DFT results

## (211) CsCl-type PdIn surface
DFT (PBEsol) results
work function φ: 4.52 eV

## fct CoPt
phonons alone in PBEsol, with the spins held in order, at 300 K results
intrinsic (phonon-limited) resistivity ρ at room temperature: 3.86 μΩ·cm
phonon-limited electron mean free path at room temperature: 31.8 nm
experiment: CoPt (ordered face-centred tetragonal, P4/mmm): resistivity = 27 μΩ cm (slowly cooled, 23 wt% Co, approximate value)

## lead aluminum telluride (PbAl2Te4) (Pccn, No. 56), temperature: 600, bands: hse06, carriers: holes, doping: 19
r2SCAN's bands fitted to HSE06's (with spin-orbit coupling) results
band gap used in the calculation (HSE06 with spin-orbit coupling): 1.82 eV

## (210) intermetallic HgZn10Tl surface (I4_1/amd, No. 141)
DFT (r2SCAN) results
specific surface energy: 0.58 J/m2

## NiPtS2Cl2 (P2/m, No. 10)
hybrid DFT (HSE06) results
theoretical lowest direct bandgap: 1.86 eV

## (0001) magnesium bromide surface (P-3m1, No. 164)
r2SCAN+rVV10 results
valence band maximum below the vacuum level: 7.73 eV

## cesium zinc telluride (Cs2Zn3Te4) (Ibam, No. 72), temperature: 300
hybrid DFT (HSE06) results
lattice thermal conductivity along the most conductive direction at room temperature from the Boltzmann transport equation with HSE06: 0.70 W/m-K
HSE06-BTE average κ_lat at room temperature with no isotope scattering: 0.57 W/m-K
four-phonon scattering rate normalized to the total rate for heat-carrying phonons at room temperature (BTE at the HSE06 level): 19.4 %
phonon MFP at 50% of cumulative κL at room temperature from the HSE06 Boltzmann transport equation: 7.8 nm
κL along a at room temperature (HSE06, BTE): 0.70 W/m-K
BTE-calculated LTC along the b axis at room temperature using HSE06: 0.64 W/m-K

## (10-10) ordered Sn0.5Si0.5F3 surface (R-3m, No. 166)
r2SCAN+rVV10 results
remark: perhaps lowered by a distortion
specific surface energy: 0.35 J/m2